Task: estimate the r²SCAN+rVV10 result for the (100) surface of BaPdO3 [C2/m] (19.5 Å film).
Answer: electron affinity 2.30 eV

Task: estimate the PBEsol result for a 2D sheet of Sb2STe2 (remark: doubtful).
Answer: electron affinity 4.57 eV

Q: What does r²SCAN give for the (0 1 0) facet of Pb3CdSeTe3 [Cm] (slab thickness = 6.6 Å)?
A: The electron affinity is 4.10 eV.

Task: estimate the r²SCAN result for the (110) surface of Fe2HfF8 [I-42m] (10.4 Å film).
Answer: electron affinity 4.77 eV

Task: estimate the rVV10 result for a sheet of Zr4S7Se [Cm] (1 layer).
Answer: electron affinity 5.40 eV

Q: What does HSE06 give for the (0 0 1) facet of CsVSe2 [C2/c] (slab thickness = 10.6 Å) (remark: doubtful: this k-mesh is coarse for a metal)?
A: The electron affinity is 3.25 eV.

Task: estimate the r²SCAN result for the (0 0 1) facet of CsAgTeS3 [P2_1/c] (slab thickness = 4.1 Å).
Answer: electron affinity 3.62 eV

Q: What does LDA give for a 2D sheet of TeSe2 [C2] (1 monolayer)?
A: The electron affinity is 4.01 eV.

Task: estimate the PBEsol+D3(BJ) result for the (1 0 0) facet of Rb2GeClBr3 [Immm] (slab thickness = 5.2 Å).
Answer: electron affinity 2.75 eV

Task: estimate the HSE06 result for a (110) film of K2Li2SnTe4 (about 9 Å thick (on the ordered crystal's own axes), with S for the outermost Te).
Answer: electron affinity 3.52 eV

Task: estimate the HSEsol result for a thin film exposing the (001) face of NaP (sodium monophosphide) (t ≈ 10 Å, outermost Na atoms replaced with Li).
Answer: electron affinity 1.97 eV

Task: estimate the r²SCAN result for the (11-20) surface of KCuCl2 [R-3m] (9.7 Å film).
Answer: electron affinity 1.88 eV

Task: estimate the r²SCAN+D4 result for a 2D sheet of SiSe (silicon monoselenide) [Cmc2_1] (3L).
Answer: electron affinity 4.17 eV

Task: estimate the BEEF-vdW result for the (0 1 0) facet of Ga2Si2O7 [P2_1/c] (slab thickness = 9.4 Å).
Answer: electron affinity 5.33 eV

Q: What does HISS give for the (100) surface of K2CdCl4 [C2/m] (5.7 Å film)?
A: The electron affinity is 1.59 eV.

Q: What does PBEsol give for the (1 1 0) facet of YSc2InN4 [Imma] (slab thickness = 6.9 Å)?
A: The electron affinity is 2.63 eV.